Crystal; Symmetry; Method; Energy relative to the composition-weighted average of GaAlAs2 and GaAlP2 in their Pmn21 forms [meV per atom]
GaAlAsP; Pm, monoclinic; GFN1-xTB (tight binding); -24.78